r2SCAN, against HSE06's band edges run on AlP (space group Pbca), Mg-for-Al substitution (Mg_Al) finished: E_A − E_V of the dopant = 0.33 eV, energy separation between the deepest defect level and the nearest band edge = 0.33 eV
r2SCAN+rVV10, against HSE06's band edges run on ZnBe4Se5 (space group I-4), Li-for-Be substitution (Li_Be) finished: E_A − E_V of the dopant = 0.39 eV, energy separation between the deepest defect level and the nearest band edge = 0.39 eV
r2SCAN+rVV10, against HSE06's band edges run on K2PbSnI2Cl4 (space group P21/c), S on Cl's site finished: E_A − E_V of the dopant = 0.42 eV, energy separation between the deepest defect level and the nearest band edge = 0.42 eV
a hydrogen-like model (on r2SCAN+rVV10's band mass) run on BPH (space group Cm), Si-for-P substitution (Si_P) (remark: a hydrogen-like estimate) finished: E_A − E_V of the dopant = 0.20 eV, energy separation between the deepest defect level and the nearest band edge = 0.20 eV